Computed values

When Cr3Nb on amorphous Al2O3 is calculated with DFT (r2SCAN) (remark: a learned potential made the glass), the vacuum WF of the gate electrode with the dielectric removed is 3.886 eV and the unrelaxed work of separation is 2.443 J/m2.
We ran DFT (r2SCAN) on Pt2Ga3/InP(001) and found that its interface energy E_int is 0.80 J/m2.
When crystalline Ta3HfN4 on an a-Al2O3 substrate, with 2 O/nm² at the interface is calculated with DFT (r2SCAN) (remark: a learned potential made the glass), the vacuum WF of the gate electrode with the dielectric removed is 5.541 eV and the unrelaxed work of separation is 1.591 J/m2.
When tetragonal Zr2Ni(101) on orthorhombic LaBO3(101) is calculated with r2SCAN+rVV10 with HSE06 band edges (remark: this method failed a lab check: a barrier's change between two metals on one substrate), the electron injection barrier is 1.84 eV and the hole injection barrier is 4.89 eV.